Crystal & Symmetry & Theory & Result \\
\hline
HfLa3 & I4/mmm & r²SCAN & total DOS at the Fermi energy calculated with SOC 1.21 per eV per atom; cohesive energy with SOC 4.18 eV per atom \\
AuBa5Zn4 & P4/mmm & r²SCAN & total DOS at the Fermi energy calculated with SOC 0.85 per eV per atom \\